First-principles data

Pt2La (P6/mmm)
functional: r2SCAN meta-GGA
L* value: 78
a*: -1
colour coordinate b*: -3
CIELAB chroma C*: 3